First-principles data

According to r2SCAN+rVV10 with PBEsol's Born charges and ε∞, perovskite-type BaTiO$_3$ in which cadmium replaces 1 of the barium atoms in 8 formula units (stress-free, space group Cm, pseudocubic axes a ≤ b ≤ c, single domain at 0 K and fixed strain) (remark: this method missed its lab check; functionals disagree over twofold along one direction; functionals give different space groups; the cell is polar, so this may be a frozen ferroelectric's response) has a mean static permittivity of 158, a static permittivity along a of 223, a static permittivity along b of 223 and a static permittivity along c of 27.7.
According to HSE, Sc/Mo co-doped tetragonal HfO$_2$ (P42/nmc) with 12.5% Sc and 6.25% Mo on the cation sites (stress-free, one quasi-random Hf26Sc4Mo2O64 cell) (remark: the same calculation in r2SCAN+rVV10 missed its lab check; the tetragonal cell is distorted, and is tetragonal only on average) has a mean static permittivity (at fixed strain) of 31.1, a lowest principal static permittivity (at fixed strain) of 21.3, a middle principal static permittivity (at fixed strain) of 32.6 and a highest principal static permittivity (at fixed strain) of 39.5.
At the DFT-LDA level, K-doped monoclinic Hf$_{0.5}$Zr$_{0.5}$O$_2$ (P21/c) with K on 6.25% of cation sites and charge-compensating vacancies on 4.69% of O sites (stress-free, one quasi-random Hf15Zr15K2O61 cell) shows a mean static permittivity (at fixed strain) of 17.8, a lowest principal static permittivity (at fixed strain) of 15.1, a middle principal static permittivity (at fixed strain) of 18.9 and a highest principal static permittivity (at fixed strain) of 19.3.
According to r²SCAN, Ca/Ta co-doped tetragonal ZrO$_2$ (P42/nmc) with 6.25% Ca and 12.5% Ta on the cation sites (stress-free, one quasi-random Zr26Ta4Ca2O64 cell) (remark: the same calculation in r2SCAN+rVV10 missed its lab check; the tetragonal cell is distorted, and is tetragonal only on average; the cell is held, and may deform if free; linear only in small fields; functionals disagree widely) has a mean static permittivity (at fixed strain) of 45.2, a lowest principal static permittivity (at fixed strain) of 19.0, a middle principal static permittivity (at fixed strain) of 44.5 and a highest principal static permittivity (at fixed strain) of 72.2.
According to r2SCAN+rVV10 with PBEsol's Born charges and ε∞, rutile TiO2 with 2 Mg for Ti and 4 Sb for Ti in 12 formula units (lowest arrangement found, stress-free, space group Pmmn, the ideal rutile cell's axes a ≤ b, single domain at 0 K and fixed strain) (remark: this method missed its lab check; undoped rutile TiO2 comes out much too soft) has a mean static permittivity of 29.0, a static permittivity along a of 32.8, a static permittivity along b of 32.8 and a static permittivity along c of 21.2.
At the GGA-PBEsol level, (La, Ga) co-substituted perovskite BaTiO$_3$ (2 La on Ba sites and 2 Ga on Ti sites per 8 formula units) (one quasi-random cell, stress-free, space group Cm, pseudocubic axes a ≤ b ≤ c, single domain at 0 K and fixed strain) (remark: the same calculation in r2SCAN+rVV10 missed its lab check; the cell is polar, so this may be a frozen ferroelectric's response) shows a mean static permittivity of 133, a static permittivity along a of 264, a static permittivity along b of 67.6 and a static permittivity along c of 67.6.
At the r2SCAN+rVV10 with PBEsol's Born charges and ε∞ level, a perovskite superlattice with BaTiO$_3$ and BaZrO$_3$ layered parallel to the (111) plane (3 and 1 cation planes in turn, stress-free, space group Cm, pseudocubic axes a ≤ b ≤ c, single domain at 0 K and fixed strain) (remark: this method missed its lab check; functionals give different space groups; the cell is polar, so this may be a frozen ferroelectric's response) shows a mean static permittivity of 102, a static permittivity normal to the layers of 91.0, a static permittivity along a of 125, a static permittivity along b of 125 and a static permittivity along c of 55.5.
According to HSE, monoclinic (P21/c) HfO2 with La on 3.12% of the cation sites, Y on 3.12% of the cation sites and compensating vacancies on 1.56% of the O sites (stress-free, one quasi-random Hf30LaYO63 cell) has a mean static permittivity (at fixed strain) of 17.5, a lowest principal static permittivity (at fixed strain) of 15.1, a middle principal static permittivity (at fixed strain) of 18.2 and a highest principal static permittivity (at fixed strain) of 19.2.
According to HSE, Pca2_1 ZrO$_2$ with 12.5 cat.% Al clustered on adjacent cation sites and compensating V_O on 3.12% of O sites (stress-free, Zr28Al4O62 cell) has a mean static permittivity (at fixed strain) of 26.9, a static permittivity along the long axis a (at fixed strain) of 19.9, a static permittivity along b (at fixed strain) of 25.8 and a static permittivity along the polar axis c (at fixed strain) of 35.1.
According to r²SCAN, t-phase Hf$_{0.5}$Zr$_{0.5}$O$_2$ (P42/nmc) doped with 6.25% La (cation-site basis) and 3.12% H (anion-site basis) (stress-free, one quasi-random Hf15Zr15La2O62H2 cell) (remark: the same calculation in r2SCAN+rVV10 missed its lab check; the tetragonal cell is distorted, and is tetragonal only on average; linear only in small fields) has a mean static permittivity (at fixed strain) of 54.0, a lowest principal static permittivity (at fixed strain) of 22.0, a middle principal static permittivity (at fixed strain) of 59.3 and a highest principal static permittivity (at fixed strain) of 80.8.